{"formula": "NiNb", "sg": "P4/mmm", "xc": "HSE", "remark": "doubtful: it includes the strain energy of another functional's geometry", "E_form [eV/atom]": -0.07, "expt.": "NiNb (phase not stated): formation enthalpy = -45.2 kJ/mol, or -0.234 eV/atom"}
{"formula": "Cu3K2RbAsP", "sg": "R3m", "xc": "GGA-PBEsol", "E_form [eV/atom]": -0.29}
{"formula": "PtZrSi", "sg": "Pnma", "xc": "r²SCAN", "E_form [eV/atom]": -1.24}
{"formula": "V4W3Ta2", "sg": "P-3m1", "xc": "r²SCAN", "E_form [eV/atom]": -0.04}
{"formula": "AlSc3O", "sg": "Pm-3m", "xc": "GGA-PBEsol", "E_form [eV/atom]": -1.54}
{"formula": "Hf6N2O", "sg": "P-31m", "xc": "GGA-PBEsol", "E_form [eV/atom]": -1.49}
{"formula": "ordered SnS0.5Te0.5", "sg": "Pmn21", "xc": "SCAN", "remark": "doubtful: it includes the strain energy of another functional's geometry", "E_form [eV/atom]": -0.30}
{"formula": "TlMgCsF4", "sg": "I4mm", "xc": "GGA-PBEsol", "E_form [eV/atom]": -2.79}
{"formula": "BaMgPO4F", "sg": "C2/c", "xc": "TM", "E_form [eV/atom]": -3.03}
{"formula": "Ge2BiGaSe5", "sg": "Cm", "xc": "PET-OMat-S (machine-learned potential)", "E_form [eV/atom]": -0.29}
{"formula": "AuBa2Si", "sg": "R3m", "xc": "GGA-PBEsol", "E_form [eV/atom]": -0.54}
{"formula": "In3RuMg2", "sg": "R-3m", "xc": "r²SCAN", "E_form [eV/atom]": -0.05}
{"formula": "Nb6AgNaO16", "sg": "C2", "xc": "GGA-PBEsol", "E_form [eV/atom]": -2.52}
{"formula": "Ba3GeS4O", "sg": "R3m", "xc": "WC", "remark": "doubtful: it includes the strain energy of another functional's geometry", "E_form [eV/atom]": -1.76}
{"formula": "ordered Sn0.25Ge0.125Si0.625", "sg": "P3m1", "xc": "r2SCAN-L", "E_form [eV/atom]": 0.15}
{"formula": "LiCu2BiS4", "sg": "I-42m", "xc": "r2SCAN+SOC", "E_form [eV/atom]": -0.46}